Computed values

According to r2SCAN, SiC (silicon carbide) in No. 216 (in shear on (110) along [001], other stresses relaxed) has a shear force per unit deformed area at 21% shear strain of 50.3 GPa, a shear force per unit deformed area at 24.5% shear strain of 55.0 GPa, a shear force per unit deformed area at 25.7% shear strain of 55.1 GPa, a shear force per unit deformed area at 26.2% shear strain of 55.1 GPa, a shear force per unit deformed area at 27.1% shear strain of 54.5 GPa and a shear force per unit deformed area at 28% shear strain of 51.6 GPa.
According to RPBE, RhSi (rhodium silicide) in No. 198 (B20 structure, in shear on (001) along [010], other stresses relaxed) has a shear force per unit deformed area at 15.8% shear strain of 9.87 GPa, a shear force per unit deformed area at 16.6% shear strain of 9.69 GPa and a shear force per unit deformed area at 17.5% shear strain of 9.25 GPa.
At the r2SCAN level, Al3Sc (scandium trialuminide) in No. 221 (L12 structure, in shear on (111) along [-1-12], other stresses relaxed) (remark: past the first instability in r2SCAN) shows a shear force per unit deformed area at 21% shear strain of 11.3 GPa, a shear force per unit deformed area at 24.5% shear strain of 12.1 GPa, a shear force per unit deformed area at 28% shear strain of 12.6 GPa, a shear force per unit deformed area at 31.5% shear strain of 12.8 GPa and a shear force per unit deformed area at 35% shear strain of 12.4 GPa.
At the PBEsol level, GaP in F-43m (in shear on (111) along [11-2], other stresses relaxed) shows a shear force per unit deformed area at 21% shear strain of 6.09 GPa, a shear force per unit deformed area at 24.5% shear strain of 6.41 GPa, a shear force per unit deformed area at 28% shear strain of 6.55 GPa, a shear force per unit deformed area at 31.5% shear strain of 6.62 GPa, a shear force per unit deformed area at 35% shear strain of 6.57 GPa and a shear force per unit deformed area at 38.5% shear strain of 6.43 GPa.
At the PBEsol level, PtAl2 (platinum dialuminide) in No. 225 (fluorite-type structure, in shear on (111) along [1-10], other stresses relaxed) (remark: past the first instability in r2SCAN) shows a shear force per unit deformed area at 10.5% shear strain of 2.91 GPa, a shear force per unit deformed area at 11.3% shear strain of 2.96 GPa, a shear force per unit deformed area at 12.2% shear strain of 2.90 GPa and a shear force per unit deformed area at 14% shear strain of 2.50 GPa.
According to r2SCAN, NiAl (nickel monoaluminide) in No. 221 (in shear on (110) along [1-10], other stresses relaxed) has a shear force per unit deformed area at 1.4% shear strain of 0.59 GPa, a shear force per unit deformed area at 3.5% shear strain of 1.42 GPa, a shear force per unit deformed area at 7% shear strain of 2.69 GPa, a shear force per unit deformed area at 10.5% shear strain of 3.87 GPa, a shear force per unit deformed area at 14% shear strain of 4.84 GPa and a shear force per unit deformed area at 17.5% shear strain of 5.67 GPa.
At the PBEsol level, an ordered alloy with O on 1 of 16 Ge sites in Ge in Fd-3m (neutral Ge15O cell of symmetry Imm2, in shear on (111) along [11-2], other stresses relaxed) (remark: the cell distorts with no load, and only one orientation of that was followed) shows a shear force per unit deformed area at 1.4% shear strain of 0.42 GPa, a shear force per unit deformed area at 3.5% shear strain of 1.02 GPa, a shear force per unit deformed area at 7% shear strain of 1.88 GPa, a shear force per unit deformed area at 10.5% shear strain of 2.57 GPa, a shear force per unit deformed area at 14% shear strain of 3.07 GPa and a shear force per unit deformed area at 17.5% shear strain of 3.38 GPa.
At the PBEsol level, CaO (quicklime) in No. 225 (in shear on (111) along [11-2], other stresses relaxed) (remark: past the first instability in r2SCAN) shows a shear force per unit deformed area at 42% shear strain of 21.6 GPa, a shear force per unit deformed area at 45.5% shear strain of 21.5 GPa and a shear force per unit deformed area at 49% shear strain of 21.1 GPa.
According to r2SCAN, Ni3Sn4 in C2/m (Ni3Sn4-type structure, axes b < c < a, β = 105°, in shear on (100) along [010], other stresses relaxed) has a shear force per unit deformed area at 21% shear strain of 9.05 GPa, a shear force per unit deformed area at 24.5% shear strain of 9.50 GPa, a shear force per unit deformed area at 26.2% shear strain of 9.47 GPa and a shear force per unit deformed area at 28% shear strain of 6.34 GPa.
At the r2SCAN level, VAl3 (vanadium trialuminide) in No. 139 (D022 structure, in shear on (001) along [110], other stresses relaxed) (remark: run without spin, though a magnetic state lies lower at the highest stress; past the first instability in r2SCAN) shows a shear force per unit deformed area at 21% shear strain of 18.5 GPa, a shear force per unit deformed area at 24.5% shear strain of 18.5 GPa and a shear force per unit deformed area at 28% shear strain of 18.0 GPa.
At the r2SCAN level, InAs (indium arsenide) in No. 216 (in shear on (111) along [-1-12], other stresses relaxed) shows a shear force per unit deformed area at 1.4% shear strain of 0.32 GPa, a shear force per unit deformed area at 3.5% shear strain of 0.83 GPa, a shear force per unit deformed area at 7% shear strain of 1.74 GPa, a shear force per unit deformed area at 10.5% shear strain of 2.72 GPa, a shear force per unit deformed area at 14% shear strain of 3.72 GPa and a shear force per unit deformed area at 17.5% shear strain of 4.70 GPa.
At the PBEsol level, Ru (ruthenium) in No. 194 (in shear on (11-22) along [-1-123], other stresses relaxed) shows a shear force per unit deformed area at 1.4% shear strain of 3.20 GPa, a shear force per unit deformed area at 3.5% shear strain of 7.98 GPa and a shear force per unit deformed area at 7% shear strain of 15.6 GPa.
At the r2SCAN level, BeSe (beryllium selenide) in No. 216 (in shear on (111) along [1-10], other stresses relaxed) shows a shear force per unit deformed area at 38.5% shear strain of 10.5 GPa and a shear force per unit deformed area at 39.4% shear strain of 10.3 GPa.
At the RPBE level, Ag3Sn intermetallic in No. 59 (D0a structure, axes b < c < a, in shear on (001) along [010], other stresses relaxed) shows a shear force per unit deformed area at 12.2% shear strain of 1.86 GPa, a shear force per unit deformed area at 12.7% shear strain of 1.83 GPa, a shear force per unit deformed area at 13.1% shear strain of 1.78 GPa and a shear force per unit deformed area at 14% shear strain of 1.64 GPa.
At the r2SCAN level, KTaO3 (KTO) in No. 221 (cubic perovskite structure, in shear on (001) along [110], other stresses relaxed) (remark: past the first instability in r2SCAN) shows a shear force per unit deformed area at 7% shear strain of 7.56 GPa, a shear force per unit deformed area at 10.5% shear strain of 11.4 GPa, a shear force per unit deformed area at 14% shear strain of 15.3 GPa, a shear force per unit deformed area at 17.5% shear strain of 19.3 GPa, a shear force per unit deformed area at 21% shear strain of 23.4 GPa and a shear force per unit deformed area at 24.5% shear strain of 27.3 GPa.